First-principles data

r2SCAN+rVV10 gives a neutral cobalt monovacancy (VCo) in Co$_{2}$Sc$_{5}$As (Fmmm, orthorhombic) (calculated in a cell of 32 atoms) a density of states within about 0.4 eV of the Fermi level of 0.894 states/eV per atom. DFT (PBEsol) gives Fe$_{3}$GaBa$_{8}$Se$_{4}$ (Cm, monoclinic) a density of states within about 0.4 eV of the Fermi level of 0.811 states/eV per atom, a spin polarisation near the Fermi level of -44.39 %, a largest spin moment on one atom of 2.265 μB and an energy of mixing from Ba2GaSe and Ba2FeSe in the Cmcm structure of -3.763 meV/atom. DFT-LDA predicts that Br substituting for Se (site 2 of 2) in Y5SbSe4 (C2/m) (1 in 20) has a density of states within about 0.4 eV of the Fermi level of 0.494 states/eV per atom. DFT (PBEsol) predicts that Hf2Sn2S5Te3 (Cm) has a density of states within about 0.4 eV of the Fermi level of 0.231 states/eV per atom. optB88-vdW gives Rh$_{8}$La$_{3}$Sr (R3m, rhombohedral) a density of states within about 0.4 eV of the Fermi level of 0.822 states/eV per atom. AM05 predicts that Sc3RhNi2Ge3 (Amm2) has a density of states within about 0.4 eV of the Fermi level of 0.537 states/eV per atom. HISS predicts that In$_{6}$Ag$_{3}$Ba$_{2}$ (P31m, trigonal) has a density of states within about 0.4 eV of the Fermi level of 0.405 states/eV per atom. DFT (PBEsol) gives AlIn$_{5}$As$_{2}$Sb$_{4}$ (Pmm2, orthorhombic) a density of states within about 0.4 eV of the Fermi level of 0.428 states/eV per atom.